Simulation summary

compound  space group  method  result
B₃AsO₆  No. 15  r2SCAN  average Bader charge of B 2.45 e; average Bader charge of As 1.94 e; average Bader charge of O -1.55 e
ZrPdCu  No. 107  r2SCAN  average Bader charge of Zr 1.65 e; average Bader charge of Pd -1.10 e; average Bader charge of Cu -0.55 e